* AlCo<sub>3</sub>Ta<sub>2</sub> in P6<sub>3</sub>/mmc: r2SCAN volume per atom 13.2 Å³/atom